Within GGA-PBE, hexagonal CaAuAs in P63/mmc is found to have a magnetic moment of 0.00 μ_B/atom. Within r²SCAN, tetragonal Ti4Nb13 in I4/m is found to have a formation energy per atom of 0.05 eV atom⁻¹. hexagonal ReTc3 in P63/mmc was studied in r²SCAN, where its magnetic moment equals 0.00 μ_B/atom. trigonal Ge2W5As2Te10 in P3m1 was studied in r2SCAN+rVV10, where its formation energy per atom equals -0.05 eV atom⁻¹. Within r2SCAN+U, trigonal LiCrVF6 in P321 (remark: the magnetic order is undecided) is found to have a magnetic moment of 0.67 μ_B/atom. Within r2SCAN+U, rhombohedral Cs3Cr2F12 in R3m (remark: the magnetic order is undecided) is found to have a maximum local magnetic moment of 1.46 μ_B, a volume magnetization μ_0M of 0.10 T, a spin polarization ratio at the Fermi energy (absolute value) of 100 % and a ferromagnetic stabilization energy relative to the lowest competing magnetic order of 1 meV per magnetic atom. La5Ni2Sn in Ima2 was studied in GGA-PBEsol, where its formation energy per atom equals -0.39 eV atom⁻¹. rhombohedral aluminium oxyhydroxide in R3m (no spin) was studied in GGA-PBE, where its calculated smallest direct band-gap energy E_g,dir equals 5.91 eV. Within GGA-PBE, hexagonal FeCo2H2 in P63/mmc is found to have a D_calc of 7.93 g/cm^3, a formation energy with respect to competing phases of 31 meV atom⁻¹, an E_coh per atom of 3.89 eV atom⁻¹ and a total DOS at the Fermi energy of 0.56 per eV per atom. triclinic RbFeSi2O6 in P1 was studied in the learned potential PET-OMATPES, at its own relaxed structure and not DFT's, where its equilibrium volume predicted by a machine-learned interatomic potential equals 16.07 Å^3/atom, its MLIP formation energy (MLIP-relaxed structures) equals -2.535 eV atom⁻¹ and its machine-learned force field energy above the hull of competing phases at MLFF-optimised geometries equals 35 meV atom⁻¹. When MoO2 (P21/c) is measured, the formation enthalpy is -588 kJ/mol (298 K). Within r2SCAN+U, monoclinic molybdenum dioxide in C2/m is found to have a formation energy per atom of -1.98 eV atom⁻¹. tetragonal SbAsO3 in I41md was studied in GGA-PBE, where its D_calc equals 4.15 g/cm^3, its formation energy with respect to competing phases equals 19 meV atom⁻¹ and its E_coh per atom equals 4.24 eV atom⁻¹. trigonal SrInGeH in P3m1 was studied in r2SCANh, where its volume equals 21.8 Å^3/atom. Within r2SCAN+U, monoclinic LiCo2F7 in C2/c is found to have a formation energy per atom of -2.35 eV atom⁻¹. LaYNiO4 in Cmc21 was studied in r²SCAN, where its calculated energy gap equals 2.10 eV. Within r2SCAN+U, orthorhombic CaNiMn2O5 in Pbcm is found to have a D_calc of 5.04 g/cm^3 and a formation energy with respect to competing phases of 62 meV atom⁻¹.